Calculated properties

* a bilayer of GaSe-type GaInS2 (S-In-Ga-S from the bottom) on PtSe2 in AbC CaaC stacking, sites lettered from the bottom, anions in capitals, strained to a common lattice: optB86b-vdW (remark: not checked against measurements; sensitive to the choice of valence shells) energy relative to AbC AbbA stacking 81.40 meV per unit cell, vertical separation between the closest atomic planes of neighboring layers 3.653 angstrom